Computed values

KAlTe2 (space group I4/mcm) by r2SCAN, of the electrons alone, at long wavelengths -> Δn 0.287, index of refraction (n) 2.390
KUO2(BO3) (space group P1, triclinic) by r2SCAN, of the electrons alone, at long wavelengths -> Δn 0.297, index of refraction (n) 1.820
KCaBi (space group P4/nmm, tetragonal) by r2SCAN, of the electrons alone -> Δn 0.218, index of refraction (n) 2.480
HeAs2Se3 (space group Pmn21, orthorhombic) by r2SCAN, of the electrons alone, at long wavelengths -> Δn 0.763, index of refraction (n) 2.610